Calculated properties

Task: estimate the HSE06+D3(BJ) result for a Se vacancy with added 2 H near the interface of amorphous Al2O3 on monolayer WSe2 (1.6 Å from interface 1, on the WSe₂ monolayer side) (remark: one site in one model; this method missed its lab check).
Answer: isotropic 183W hyperfine parameter at the most spin-polarized atom in charge state -1 -35.3 MHz

Q: What does DFT-HSE06 give for the W_Si point defect near the Si₄O₅N₂/Si(001) interface (interface 2, depth 1.4 Å into a-Si₄O₅N₂, CN(N) = 1, CN(O) = 3) (remark: one site in one model; its rebonding leaves an atom further out short of a bond; this method missed its lab check)?
A: The isotropic 183W hyperfine parameter at the most spin-polarized atom in charge state -2 is 7.6 MHz.